PET-OMat-S (machine-learned potential) run on Al2In2NPAs2 (Amm2) finished: formation energy referenced to the Amm2 phases of Al4NPAs2 and In4NPAs2 = -15.47 meV/atom
LDA run on InAl3NPAs2 (Amm2, #38) (remark: doubtful: it includes the strain energy of another functional's geometry) finished: formation energy referenced to the Amm2 phases of Al4NPAs2 and In4NPAs2 = 48.19 meV/atom